Within PET-OMAD-S (machine-learned potential), IrTi₂Si₂ (C2/m) is found to have a ΔHf of -0.9 eV per atom. Pt₄Ti₃Si₄ (Immm) was studied in HSE06, where its ΔHf equals -1.0 eV per atom. SnZrSe₄ (C2/m) was studied in HSE06+D3(BJ) (remark: doubtful: it includes the strain energy of another functional's geometry), where its ΔHf equals -0.9 eV per atom. ordered SnS₀.₅Se₀.₅ (Pmc2₁) was studied in PET-OMat-S (machine-learned potential) (remark: doubtful: it includes the strain energy of another functional's geometry), where its ΔHf equals -0.4 eV per atom. Within SCAN, AlSiP₃ (Pnma) (remark: doubtful: it includes the strain energy of another functional's geometry) is found to have a ΔHf of -0.4 eV per atom. Within SevenNet-0 (machine-learned potential), GaCoRuTa (F-43m) is found to have a ΔHf of -0.4 eV per atom. Within r2SCAN+D4, 21R-carborundum is found to have a ΔHf of -0.4 eV per atom. As measured, SiC (cubic, beta, F-43m) has a formation enthalpy of -65.3 kJ/mol (298.15 K). Zn₂Cd₃Se₂Te₃ (Imm2) was studied in r2SCAN+rVV10, where its ΔHf equals -0.6 eV per atom. ordered In₀.₅Ga₀.₅Te (I4/mcm) was studied in r2SCAN (remark: doubtful: it includes the strain energy of another functional's geometry), where its ΔHf equals -0.3 eV per atom. CdPb₂Se₂Te (Immm) was studied in MACE-MPA-0 (machine-learned potential), where its ΔHf equals -0.5 eV per atom. Ir₄Zr₃HfSb₄ (P-42m) was studied in PET-OMat-S (machine-learned potential), where its ΔHf equals -0.7 eV per atom. Within PBEsol+D3, ZnBeS₂ (Pmn2₁) is found to have a ΔHf of -1.0 eV per atom. Within r2SCAN, YMg₅ (R32) (remark: doubtful: it includes the strain energy of another functional's geometry) is found to have a ΔHf of 0.0 eV per atom. Within MACE-MPA-0 (machine-learned potential), Pd6Cu2Ge (P-62m) is found to have a ΔHf of -0.2 eV per atom. MoAlSb (I4mm) was studied in PBEsol, where its ΔHf equals -0.2 eV per atom. Within SG4, Ag4TeSe3S2 (Cm) is found to have a ΔHf of 0.0 eV per atom.